{"formula": "a-SiO2 with OH coverage of 4.1 nm⁻²", "case": "Sb atom (in C2H5OSb; bonded to O, and to 2 O of the surface) of the adsorbed product of the step O-H* + O-Sb(OEt)2* → (O)2Sb(OEt)* + EtOH (earlier: Sb(OEt)3 binds at O-H and loses OEt as EtOH), θ = 0.69 nm⁻²", "xc": "HSE06 ΔSCF on r2SCAN+rVV10 geometries", "remark": "not checked against measurements; one small patch, and a learned potential made the glass; the surface is metastable, as it has a lower form; the product may have lower forms; less sure, as electrons probably drifted into a level that the hole pulls down", "core-level Sb 3d5/2 binding-energy shift (relative to Sb bonded to 3 O in gaseous Sb(OEt)3) [eV]": 0.52}